Computed values

formula  system  theory  group-internal mean N–H bond length, pre-kick [Å]  N-H distance at its nearest contact with the surface (before the kick) [Å]  sum of Bader charges over the group's atoms prior to recoil [e]  Bader charge on the kicked N atom before the kick [e]
initially bare β-Si3N4(10-10), then modified (added HF: 6.8 per nm²)  recoil ejection of NH3 from the surface, 1.32 nm² cell at 0 K, NH₃ (no covalent bonds to the surface, N 0.69 Å under the highest atom) kicked as a whole along the outward normal  DFT (r2SCAN)  1.02  2.09  0.05  -1.29